Computed values

formula	case	theory	remark	¹⁷⁷Hf Fermi contact hyperfine interaction [MHz]	b(¹⁷⁷Hf) in A∥ = a + 2b [MHz]
ferroelectric orthorhombic hafnium(IV) oxide	vacancy on the oxygen sublattice, charge +1, spin 1/2, on the O site with 3 Hf at a mean 2.10 Å, about C1 symmetry, nucleus: Hf with 6 O at 2.03 to 2.18 Å, 3.9 Å from the atom with the most spin	r2SCAN on HSE06 geometries	hardly checked against measurements for such a metal; the electron may be partly the host's own; the orbital term is left out, and may be large; the isotropic part lacks core polarization	98.6	7.45